Bi2SbS3 (P-3m1) was studied in vdW-DF-cx, where its calculated density equals 6.68 g/cc, its signed distance to the hull of all other phases (positive above) equals 31 meV per atom and its total DOS at the Fermi energy equals 0.08 per eV per atom.
Within r²SCAN, VRu2Rh8Ir (I4/mmm) is found to have a bulk modulus of 293 GPa.